| Formula | Space group | Method | Energy relative to the composition-weighted average of Ce2Pt2In and Ce2Cu2In in their P4/mbm forms [meV/atom] |
|---|---|---|---|
| orthorhombic Ce4Cu3PtIn2 | Amm2, #38 | PBEsol | -12.51 |